Bi2Se2S (space group Pnma); r2SCAN meta-GGA (remark: doubtful: the cell and its end members may not have kept one structure); ΔH_mix relative to Bi2Se3 (Pnma) and Bi2S3 (Pnma): 7.716 meV atom⁻¹